Calculated properties

NbVO5 [Pnma], (010) surface; r2SCAN+rVV10 (remark: may be polar); surface energy per unit area 2.16 J/m²
(101) TiNi4As2 surface [P42/mnm, tetragonal]; DFT-r2SCAN; surface energy per unit area 1.40 J/m²
(10-1) PbLa3Sb4Se4S8 surface [P1, triclinic]; r2SCAN+rVV10; surface energy per unit area 0.42 J/m²
(130) Hf2PtN surface [Cmcm, orthorhombic]; DFT-r2SCAN; surface energy per unit area 1.85 J/m²
(331) Nb3Ru surface [Fm-3m, cubic]; r2SCAN+rVV10; surface energy per unit area 3.08 J/m²
(0001) SnGe8 surface [P-3, trigonal]; r2SCAN+rVV10; surface energy per unit area 1.23 J/m²
(103) LiAlGeO4 surface [P4122, tetragonal]; DFT-r2SCAN; surface energy per unit area 1.56 J/m²
(0001) BiRhTeO6 surface [P-31c, trigonal]; DFT-r2SCAN; surface energy per unit area 0.76 J/m²
(111) Y3Sb5O12 surface [I-43m, cubic]; DFT-r2SCAN; surface energy per unit area 0.83 J/m²
(100) BiCdO2Cl surface [P4mm, tetragonal]; r2SCAN+rVV10 (remark: perhaps lowered by a distortion); surface energy per unit area 0.70 J/m²
In2Te [P-3m1], (10-10) surface; r2SCAN+rVV10; surface energy per unit area 0.40 J/m²
(100) LiAgAl2S4 surface [I-4, tetragonal]; DFT-r2SCAN; surface energy per unit area 0.77 J/m²
(10-12) GaTaTe2 surface [P-6m2, hexagonal]; DFT-r2SCAN; surface energy per unit area 0.13 J/m²
Y5Ge3C [P63/mcm], (10-12) surface; DFT-r2SCAN; surface energy per unit area 1.08 J/m²
(101) marcasite-type RuN2 surface; DFT-r2SCAN; surface energy per unit area 1.19 J/m²
(0001) Zr6Pb3C4 surface [P-6m2, hexagonal]; DFT-r2SCAN; surface energy per unit area 0.30 J/m²